Computed values

The (11-20) surface of In2Se in P-3m1 (8.1-Å-thick slab) was studied in rMS-RPBEl (remark: doubtful: it includes the strain energy of another functional's geometry), where its specific surface energy equals 0.15 J/m².
The (10-10) surface of Fe2CoNi3 in P-3m1 (6.4-Å-thick slab) was studied in EAM (force field), where its specific surface energy equals 1.92 J/m².
The (100) surface of Sc2PdSi2 in P4/mbm (9.5 Å film) was studied in r2SCAN meta-GGA, where its specific surface energy equals 1.68 J/m².
Within MACE-MPA-0 (machine-learned potential), the (100) surface of SrRhPdP2 in I-4m2 (6.2-Å-thick slab) is found to have a specific surface energy of 0.82 J/m².